{"formula": "FeHfSbO6", "sg": "P4_2nm", "case": "(110) surface plane, top layer 3 O, then Fe2Hf2Sb2O6", "xc": "r2SCAN+U", "energy of filled surface states above the top of the valence band [eV]": 0.68, "surface LUMO depth below the bulk conduction band minimum [eV]": 0.24, "average surface stress (f_xx + f_yy)/2 (positive in tension) [N/m]": 0.7}
{"formula": "Cu4SiP8", "sg": "I4_1/a", "case": "P vacancy, frac. coords [0.15, 0.48, 0.1], Wyckoff symbol 16f", "xc": "r2SCAN with HSE06 band edges", "remark": "further charges may be stable", "ZPL position for hole capture by a center of charge -2 [eV]": 1.35, "Franck-Condon shift d_FC for capture of a hole by a center of charge -2 [eV]": 0.20, "average phonon energy for hole capture in charge state -2 [meV]": 22, "S (Huang–Rhys, lower bound) for h⁺ capture at q = -2": 9.4, "classical activation barrier to radiationless hole capture at a centre of charge -2 [eV]": 1.61, "PL peak position for radiative hole capture by the -2 charge state [eV]": 1.15}
{"formula": "NiP4O11", "sg": "P2_1/c", "case": "(100) surface plane, top layer O, then P, from the bulk band edges", "xc": "HSE", "VBM depth below vacuum [eV]": 9.58}
{"formula": "CsCdAuS2", "sg": "Cmme", "case": "(111) surface plane, top layer a half-occupied layer of Au, then Cs, from the bulk band edges", "xc": "r2SCAN+rVV10", "VBM depth below vacuum [eV]": 4.34}
{"formula": "Zr2Ga3", "sg": "Fdd2", "case": "(111) surface, ending in ZrGa over Zr", "xc": "r²SCAN", "WF [eV]": 4.07}
{"formula": "MnPS3", "sg": "C2/m", "case": "(11-2) surface plane, top layer S (out of PS), then S, Mn, P (out of PS) and S, from the bulk band edges", "xc": "r2SCAN+rVV10", "VBM depth below vacuum [eV]": 5.87}
{"formula": "alpha-Al2O3", "case": "F substitutional on O next to the O self-interstitial", "xc": "HSE", "remark": "the host may rearrange around F_O–O_i(+1); F_O–O_i(-1) has rearranged away from the named sites", "(1+/1-) defect level above the top of the valence band [eV]": 2.66, "(1+/1-) defect level below the bottom of the conduction band [eV]": 5.45}
{"formula": "CdGa4P4S", "sg": "R3m", "case": "P vacancy, Wyckoff site 3a, x = 0, y = 0, z = 0.05", "xc": "r2SCAN with HSE06 band edges", "remark": "further charges may be stable", "PL band width W(300 K) for electron capture by the +1 state [eV]": 0.34}
{"formula": "Ba3Nb2O2(PO4)4", "sg": "P-1", "case": "N substitutional on O, Wyckoff position 2i (0.05, 0.19, 0.22), at the chemical potential limit that most favours the defect", "xc": "r2SCAN with HSE06 band edges", "defect formation energy with E_F halfway between the VBM and CBM [eV]": 2.16}
{"formula": "TaHS2", "sg": "R3m", "xc": "r2SCAN+rVV10", "volume [Å³ per atom]": 15.2}
{"formula": "GaAs", "sg": "F-43m", "case": "Sc migration by the vacancy mechanism, zinc-blende, on Ga's site, paired with a vacancy of Ga, charge -3", "xc": "HSE", "migration barrier in all three dimensions [eV]": 2.07, "highest saddle-point energy for solute jumps [eV]": 0.43}
{"formula": "Ba2HfTiO6", "sg": "P4mm", "case": "Ba vacancy", "xc": "DD-RSH-CAM", "(2+/1+) defect level above the top of the valence band [eV]": 1.20, "(2+/1+) defect level below the bottom of the conduction band [eV]": 4.03}
{"formula": "Al", "sg": "Im-3m", "case": "neutral Al vacancy, Al-rich", "xc": "r²SCAN", "ΔE_f [eV]": 0.04, "lab value": "Al (Fm-3m): vacancy formation energy 0.65 eV (mono-vacancy, from two-vacancy-type analysis of diffusion and concentration data)"}
{"formula": "BaMg4Ge3", "sg": "P4/mmm", "case": "(102) surface plane, top layer Mg, then Ge", "xc": "r²SCAN", "vertical relaxation of surface magnesium (negative towards the centre of the slab) [Å]": -0.33}
{"formula": "Zr3CN2", "sg": "P-3m1", "case": "(10-11) surface, ending in half a plane of Zr over N, Zr and C", "xc": "r²SCAN", "surface energy per unit area [J/m²]": 2.22}
{"formula": "Ba2Ti6O13", "sg": "C2/m", "case": "(001) surface plane, top layer Ba (out of BaTi), then O and, on the other side, top layer O, then Ti (out of BaTi) and O", "xc": "r2SCAN+U", "avg. surface energy γ_s [J/m²]": 1.13, "surface LUMO depth below the bulk conduction band minimum [eV]": 0.29, "mean direction-averaged surface stress (tensile positive) [N/m]": 1.1}